Calculations on Au2AgZn in P4mm with PET-MAD-S 1.6 (machine-learned potential) (remark: doubtful: it relaxed to a cell whose proportions differ from the given one's by over 8%) yield a lowest optical phonon frequency at Γ (imaginary shown as negative) of 55.44 cm⁻¹.